Computed values

[r2SCAN+rVV10] powellite (CaMoO₄), (101)-oriented surface: specific surface energy = 0.85 J m⁻²
[strained cells' stresses (r2SCAN)] La2ZnO4 in P42/ncm, temperature: 900, bands: hse06, carriers: electrons, doping: 19: longitudinal modulus M passed to AMSET = 202 GPa
[r2SCAN+rVV10, for the best-conducting or the mean polarisation] PbSn₃ in P-4m2, #115 (remark: above a zero of ε1 at 0.27 eV that is too damped to count): energy ħω_pl of the lowest plasma resonance (highest-conductivity or mean polarisation) = 12.62 eV
[r²SCAN] VMnCoGa in F-43m, #216, treated as non-magnetic: mass density = 8.44 g/cm^3, E_coh = 4.05 eV/atom